DFT results

formula & space group & case & functional & remark & result \\
\hline
trigonal Nb₂W₂CN₃ & P3m1, #156 & Bi substituting for W (Bi_W) (site 1 of 4), dopant: Bi, 8.33% & HSE & - & N(E) within ~0.4 eV of EF 0.217 states/eV per atom \\
tetragonal BaBi₄O₆Br₂ & I4/mmm, #139 & - & PBEsol+D3(BJ) & doubtful & N(E) within ~0.4 eV of EF 0.182 states/eV per atom \\
Sc4InS2 & P21/m & - & GGA-PBEsol & - & N(E) within ~0.4 eV of EF 0.633 states/eV per atom \\
trigonal Co₆PdNi & P3m1, #156 & - & mBEEF & - & N(E) within ~0.4 eV of EF 0.807 states/eV per atom; DOS spin polarization near EF -65.04 %; largest atomic spin magnetic moment 1.960 μB \\
tetragonal Ti₃TaCoAl₅ & P4mm, #99 & neutral Co on the Ti site (Co_Ti) (site 3 of 3), periodic cell with 40 atoms & optPBE-vdW & - & N(E) within ~0.4 eV of EF 0.712 states/eV per atom; DOS spin polarization near EF -2.34 %; largest atomic spin magnetic moment 1.265 μB \\
Hf2Ni3Cu4 & C2/m & Mn substituting for Hf, 1 in 8 & EV93 & - & N(E) within ~0.4 eV of EF 0.557 states/eV per atom; DOS spin polarization near EF -0.45 %; net spin magnetization integrated over the cell 4.102 μB; largest atomic spin magnetic moment 3.820 μB \\
rhombohedral In₂Ga₂N₃As & R3m, #160 & Pb substituting for In (Pb_In) (4-fold site), substituted fraction x = 1/8 & GGA-PBEsol & - & N(E) within ~0.4 eV of EF 0.126 states/eV per atom \\
Nb₂CP MAX phase & - & neutral P vacancy (V_P), periodic cell with 32 atoms & GGA-PBEsol & - & N(E) within ~0.4 eV of EF 0.369 states/eV per atom \\